DFT results

PBEsol with spin–orbit coupling gives CoTe2 (P-3m1) an electrical resistivity along the a axis at room temperature of 20 μΩ-cm and a resistivity ρc at room temperature of 46 μΩ-cm.